CaRh4Sn2Y (space group P-6m2), (11-20) surface, 8.9 Å film | DFT-HSE06 | DOS near EF (about ±0.2 eV): 0.420 states/eV per atom